Simulation summary

## ZrGe₂O₆ (C2/c, monoclinic), Sc-on-Zr substitution (Sc(Zr)), 1/4 substitution
rev-vdW-DF2 results
calculated largest energy gap near the Fermi level: 4.002 eV
calculated gap between the highest occupied and lowest unoccupied levels: 0.000 eV

## CuZrI₆ (C2, monoclinic)
DFT (LDA) results
remark: doubtful: the moment doesn't fit the electron count, so bands are partly filled on this k-mesh
calculated largest energy gap near the Fermi level: 1.379 eV
calculated gap between the highest occupied and lowest unoccupied levels: 0.000 eV

## ordered Ge₀.₅Si₂.₅N₄ (I-4, tetragonal), neutral interstitial N (Nᵢ), simulation box of 28 atoms
GW (G₀W₀@r2SCAN) results
calculated largest energy gap near the Fermi level: 2.110 eV
calculated gap between the highest occupied and lowest unoccupied levels: 2.110 eV

## sodalite-type C4A3, Nb-on-Ca substitution (Nb(Ca)), 1/8 substitution
DD-RSH-CAM results
calculated largest energy gap near the Fermi level: 3.179 eV
calculated gap between the highest occupied and lowest unoccupied levels: 3.069 eV
net μ_spin per cell: 3 μB
max. atomic spin moment ms: 1.923 μB

## kawazulite (Bi₂Te₂Se), As-on-Bi substitution (As(Bi)), 1/14 substitution
evGW@r2SCAN results
calculated largest energy gap near the Fermi level: 0.643 eV
calculated gap between the highest occupied and lowest unoccupied levels: 0.643 eV
experiment: undoped Bi2Te2Se (R-3m): band gap = 0.3 eV

## BaAu₂SiS₃Se (P1, triclinic)
hybrid DFT (HSE06) results
calculated largest energy gap near the Fermi level: 1.848 eV
calculated gap between the highest occupied and lowest unoccupied levels: 1.848 eV

## In₄Ga₂P₅As (Cm, monoclinic), S-on-P substitution (S(P)) (site 2 of 5), 1/15 substitution
GAM results
calculated largest energy gap near the Fermi level: 0.635 eV
calculated gap between the highest occupied and lowest unoccupied levels: 0.000 eV

## SrCaPI (R3m, rhombohedral), neutral missing Sr atom (v(Sr)), simulation box of 28 atoms
DD-r2SCANH results
calculated largest energy gap near the Fermi level: 1.532 eV
calculated gap between the highest occupied and lowest unoccupied levels: 1.081 eV
net μ_spin per cell: 2 μB
max. atomic spin moment ms: 0.243 μB

## YAP (yttrium monoaluminate), Se-on-Al substitution (Se(Al)), 1/8 substitution
BEEF-vdW results
remark: doubtful
calculated largest energy gap near the Fermi level: 1.999 eV

## K2Sb2SeTe3 (P1), neutral Sb vacancy (site 1 of 2), 32-atom cell
optB88-vdW results
calculated largest energy gap near the Fermi level: 0.491 eV
calculated gap between the highest occupied and lowest unoccupied levels: 0.000 eV

## AgCu₂PS₄ (Pmn2₁, orthorhombic)
hybrid DFT (HSE06) results
calculated largest energy gap near the Fermi level: 2.428 eV
calculated gap between the highest occupied and lowest unoccupied levels: 2.428 eV

## Sr₃CaHf₄O₁₂ (Pm, monoclinic), Sn-on-Hf substitution (Sn(Hf)) (site 1 of 2), 1/8 substitution
hybrid DFT (HSE06) results
calculated largest energy gap near the Fermi level: 6.088 eV
calculated gap between the highest occupied and lowest unoccupied levels: 6.088 eV